| compound | space group | system | theory | remark | result |
|---|---|---|---|---|---|
| Si(100)-(2×1), with one NH2 and one H on each dimer, and every NH2 on the same side of the row | - | recoil ejection of Si(NH2) from the surface, kick along the outward normal to the group Si(NH2) as a whole, which has 3 Si-Si bonds to the surface and whose Si lies 2.25 Å below the highest atom, 1.18 nm² cell at 0 K, one trajectory after a recoil of 8.5 eV | r²SCAN molecular dynamics | - | maximum atomic displacement in the slab as the Si(NH2) clears the surface 1.05 Å |
| gas-phase dissociative ionization e⁻ + RuMe(CO)2 → Ru(CO)2 + CH3⁺ + 2 e⁻ | - | - | CCSD(T)//ωB97X-D3(BJ) | not checked against measurements | reaction threshold energy from thermochemistry at 0 K 11.89 eV |
| amorphous oxide with a metal composition of In:Ga:Zn = 2:2:1 | - | interstitial H (charge 0; as H on metal; nearest metals In at 2.3 Å, Ga at 2.3 Å, In at 2.4 Å, Ga at 2.4 Å and Ga at 2.9 Å) | LAK on r²SCAN geometries | not checked against measurements; a learned potential made the glass; this form is never the stable one in HSE06 | rms EPR linewidth ΔB_rms (whole pattern, In, Ga and H hyperfine structure) 30.7 mT; rms EPR linewidth ΔB_rms (whole pattern, In, Ga and H hyperfine structure, top-contributing nucleus left out) 22.2 mT; spin participation ratio (as a fraction of a cell of about 170 atoms) 0.026 |
| CH3C(CH2)(CH3)NH2 adsorbate on Ni(111) | - | - | r²SCAN+rVV10//rev-vdW-DF2 | the same calculation in rev-vdW-DF2 missed its lab check | E_form (ref. CH4(g), NH3(g), H2(g)) 2.20 eV |
| AlCl3/Ge(111):H, with each top-layer Ge bonded to a single H | - | coverage 0.80 per nm², intact | RPBE-D3//r²SCAN+rVV10 | not checked against measurements | adsorption energy relative to ½ Al2Cl6 -0.16 eV |
| amorphous oxide with a metal composition of In:Ga:Zn = 2:1:2 | - | Zn atom (neighbours O at 1.91, 1.96, 2.11 and 2.13 Å; H at 1.68 Å; nearest metal Ga at 2.89 Å; 1.68 Å from the defect) at interstitial H (charge 0; as H on metal; nearest metals Zn at 1.7 Å, Ga at 2.0 Å, In at 2.9 Å, In at 3.0 Å and Ga at 3.2 Å) | HSE06 on r²SCAN geometries | a learned potential made the glass; the structure isn't a minimum in HSE06; this form is never the stable one in HSE06 | integrated s spin density within the atom's PAW sphere -0.001 electrons; np↑ − np↓ within the atomic PAW sphere 0.013 electrons; d component of the site-projected spin magnetisation (PAW sphere) 0.071 electrons |
| single layer of NbOI2-type NbOBr2 | - | at +1% biaxial strain, uniform polarization reversal at fixed lattice | DFT-r2SCAN | not checked against measurements | switching barrier 54.51 meV per 8-atom cell |
| gaseous SiCl2 | - | name: silicon dichloride | CCSD(T)//ωB97X-D3(BJ) | not checked against measurements | vertical electron affinity (VEA) 0.89 eV; vertical detachment energy (VDE) of the anion 1.40 eV |
| Al2O3 (alumina) | - | Al recoil, corundum structure, bonded to 6 O, 190-atom cell at 0 K, kicked along [0.57 0.43 -1 -0.31], 3° from pointing at a bonded neighbour, on a line that passes 0.1 Å from the O atom 1.9 Å ahead, one trajectory after a recoil of 39.1 eV | r²SCAN molecular dynamics | - | distance between the recoiling atom and its original site 3.37 fs into the recoil 0.55 Å; distance between the recoiling atom and its original site 4.73 fs into the recoil 0.74 Å; distance between the recoiling atom and its original site 7.75 fs into the recoil 0.99 Å; distance between the recoiling atom and its original site 10.98 fs into the recoil 1.09 Å; distance between the recoiling atom and its original site 15.8 fs into the recoil 1.15 Å; distance between the recoiling atom and its original site 24.09 fs into the recoil 1.13 Å |
| aqueous hydrolysis of the germanium model compound GeH(GeH3)F-GeH3 at the Ge-Ge bond | - | 3 further explicit waters, in pure water, associative path | ωB97M-V/C-PCM//B3LYP-D4 | this method missed its lab check; the change with temperature is unreliable; ωB97M-V's barriers for Ge and SiGe are far above those from measured etch rates | log₁₀(k_TST/s⁻¹) per bond (pure H₂O, 80 °C) -11.1; log₁₀(k_TST/s⁻¹) per bond (pure H₂O, 160 °C) -8.1 |
| Zr3Al3C5 | P63/mmc | r2SCAN structure | DFT-r2SCAN | - | ρλ along the a axis at constant λ 22.4 ×10⁻¹⁶ Ω m²; product of bulk resistivity and electron mean free path for current along c, with constant mean free path 1370 ×10⁻¹⁶ Ω m²; ρλ product (constant mean free path, from the direction-averaged conductivity) 33.3 ×10⁻¹⁶ Ω m² |
| m-HfO2(001) with 7.6 bridging OH nm⁻², after Br substitution of 0.9 OH nm⁻² | - | 1.05 nm² cell | r²SCAN+rVV10 | - | back-bond scission count per cell 0.0 |
| aqueous equilibrium [AsO2(OH)2]⁻ + H3PO4 ⇌ [As(HPO4)(OH)4]⁻ | - | ligand, in any protonation state: phosphate | LC-ωPBE-D3(BJ)/SMD//B3LYP-D4 with no outer waters | not checked against measurements, and ωB97M-V/SMD's mean absolute error on binding constants is 8.1 log units | log K at 25 °C 1.8 |
| gaseous CoHCl(CO)2(NO) | - | - | r²SCAN-D4//ωB97X-D3(BJ) | spin-contaminated | triplet energy relative to the singlet state 84.4 kJ/mol |
| bare monoclinic ZrO2(001) | - | etch step *Zr + *OH + HF(g) → *Zr-F + H2O(g) (HF turning OH into H2O; once the site has reacted with 1 HF), 1.07 nm² cell | HSE06-D3(BJ)//r²SCAN+rVV10 | not checked against measurements; the surface is metastable, as it has a lower form | adsorption energy before reaction (negative if bound) -0.75 eV; reaction energy ΔE = E(separated products) − E(separated reactants) 0.89 eV; energy of reaction at the most favorable site found, from isolated reactants to desorbed products -0.09 eV; reaction energy from the separated reactants to the adsorbed products, before desorption -0.83 eV |
| low-cristobalite SiO2(101) (single-silanol coverage: 4.9 nm⁻²) | - | band of the rock of CH3 bonded to N (the 3rd highest in wavenumber of 3 such; 2 modes per cell) at the reacting site after the step O-Hf(C5H5)(NMe2)2* → O-HfH(C5H5)(NMe2)* + MeN=CH2 (earlier: HfCp(NMe2)3 binds at O-H and loses NMe2 as HNMe2), 1.6 nm² cell | r²SCAN+rVV10 | such values missed their lab check in r2SCAN+rVV10; the product may have lower forms | harmonic frequency ω of the band's lowest-frequency mode 1079 cm^-1; harmonic wavenumber of the highest mode in the band 1093 cm^-1 |
| GaN (gallium nitride) | P63mc, no. 186 | iron on the gallium sublattice at a threading mixed dislocation with b = 1/3⟨11-23⟩, Burgers vector 1/3⟨11-23⟩, line along [0001], glide plane (1-100), lowest core structure found, one defect per 10.4 Å of line | DFT-r2SCAN | - | nearest-neighbor distance of Fe in bulk, q = 0 1.97 Å; net charge on the iron atom from Löwdin population analysis, for the bulk defect with total charge 0 1.57 e; m_Hirshfeld(Fe) in the bulk, q = 0 3.91 μB; defect-induced volume change upon relaxation in the bulk, charge 0 0.9 Å3 |
| Cu(111) (clean surface) | - | reaction HfCl4 → HfCl3* + Cl* at a full inhibitor layer of butylphosphonic acid (bound by BuPO3H2 → PC4H10O3* + ½ H2; 5.4 per nm²), less one molecule per cell,, 1.48 nm² cell | optB88-vdW//r²SCAN+rVV10 | not checked against measurements; the inhibitors move aside, over an unknown barrier; the reference layer relaxed to a lower form | adsorbed-product state energy with respect to the isolated reactants -1.58 eV |
| polar orthorhombic (Pca21) HfO2 with Al on 12.5% of the cation sites and compensating vacancies on 3.12% of the O sites, with the dopants filling adjacent cation planes in turn, normal to the polar phase's a axis | - | stress-free, Hf28Al4O62 cell, single domain, axis 1 the long one and 3 along the polarization as counted from fluorite | DFT-HSE06 | not checked against measurements; the polar phase is strongly distorted; uncertain, as one strain is very soft | piezoelectric coefficient d33 -11.2 pm/V; piezoelectric coefficient d31 -29.3 pm/V; piezoelectric coefficient d32 0.4 pm/V; piezoelectric coefficient d15 -22.7 pm/V; piezoelectric coefficient d24 0.6 pm/V |
| gaseous Si(iBu)F3 | - | name: trifluoro(isobutyl)silane | ωB97M-V//ωB97X-D3(BJ) | not checked against measurements; the ion is at best metastable | vertical detachment energy (VDE) of the anion 1.59 eV |
| CH3CH(CH2)OH adsorbate on Ru(0001) | - | - | optB88-vdW//rev-vdW-DF2 | the same calculation in rev-vdW-DF2 missed its lab check | E_form (ref. CH4(g), H2O(g), H2(g)) 1.62 eV |
| S substituting for Mo at the metastable form of the coincidence interface of tetragonal MoSi2(110) with O-terminated α-quartz SiO2(0001) | - | one solute atom per 1.59 nm², matched at 9:7 surface cells, rotated by 19°, SiO2 strained by 4.4% and 4% | DFT-PBEsol | the same calculation in r2SCAN missed its lab check; an idealized interface, with no sites tried inside the SiO2; the partner has distorted; the clean interface may be only metastable; the conductor would break within itself first; the fracture surfaces are metastable; the bare oxygen-rich face may have a lower form | ΔW_sep per solute atom (Rice-Wang), solute on the MoSi2 fracture surface, negative for embrittlement -0.16 eV |
| Hf0.5Zr0.5O2:Ti (Pca2₁, Ti on 6.25% of cation sites) | - | (001) film at +1% biaxial strain, one quasi-random Hf15Zr15Ti2O64 cell, single domain, axis 1 the long one and 3 along the polarization as counted from fluorite | DFT-PBEsol | not checked against measurements | elastic stiffness coefficient c11 (Voigt notation) 259 GPa; elastic stiffness coefficient c22 (Voigt notation) 355 GPa; elastic stiffness coefficient c33 (Voigt notation) 347 GPa; elastic stiffness coefficient c23 (Voigt notation) 104 GPa; elastic stiffness coefficient c13 (Voigt notation) 66 GPa; elastic stiffness coefficient c12 (Voigt notation) 82 GPa |
| monoclinic (P21/c) ZrO2 with Ti on 12.5% of the cation sites | - | clamped to the polar phase's (001) plane at +2% biaxial strain, in its own lowest orientation, one quasi-random Zr28Ti4O64 cell | r²SCAN+rVV10 | - | lattice parameter β of the monoclinic cell 99.5 °; cell volume normalised by the number of cation sites 34.59 Å3; mean of the two in-plane normal stresses (positive in tension) 0.3 GPa |